| crystal | system | method | remark | result |
|---|---|---|---|---|
| amorphous aluminum-silicon-oxygen (25 at.% Al, 12.5 at.% Si and 62.5 at.% O) | Cr at the Al position (Cr_Al), site average, Fermi energy at the valence-band edge, relative to body-centred cubic chromium and face-centred cubic aluminum | r²SCAN | the same calculation in HSE06 failed its lab check; a learned potential made the glass | ΔH_f of the defect, charge state +2 2.11 eV; ΔH_f of the defect, charge state +1 2.00 eV; ΔH_f of the defect, charge state 0 3.17 eV; ΔH_f of the defect, charge state -1 6.36 eV |
| amorphous lanthanum-oxygen (40 at.% La and 60 at.% O) | Hf at the La position (Hf_La), site-averaged, E_F at VBM, referenced to hcp Hf and dhcp La | r²SCAN | the same calculation in HSE06 failed its lab check; a learned potential made the glass | ΔH_f of the defect, charge state +1 -2.74 eV; ΔH_f of the defect, charge state 0 0.51 eV; ΔH_f of the defect, charge state -1 3.89 eV |